Computed values

[PBEsol] rubidium ruthenium bromide Rb2RuBr6 (Fm-3m): magnetization M = 0.22 μ_B/atom
[LAK] LiFeO2 (C2/m): magnetization M = 1.25 μ_B/atom
[PBEsol] Co5Pt (Cmmm): magnetization M = 1.45 μ_B/atom
[BEEF-vdW] titanium chromium nitride TiCr3N4 (Pm-3m) (remark: not the ground state): magnetization M = 1.00 μ_B/atom
[rVV10] vanadium cadmium iodide VCdI4 (C2/m): magnetization M = 0.50 μ_B/atom
[r2SCAN] manganese cobalt telluride MnCoTe (F-43m): magnetization M = 1.33 μ_B/atom
[HSE06] titanium arsenide (TiAs) (P-6m2), -1% equibiaxial strain in (0001): magnetization M = 0.46 μ_B/atom
[SCAN] Mn-Co-Ni-Tl compound MnCoNiTl (F-43m), with the lattice vectors of MnCoNiSn: magnetization M = 1.37 μ_B/atom